Computed values

## As1 Ba2 Cd1 P1 (Cmc2_1)
perturbation theory (r2SCAN) results
electronic permittivity, as AMSET was given it: 9.1

## Mo2 Na1 O4 (P-1)
r2SCAN+U results
formation energy: -1.93 eV per atom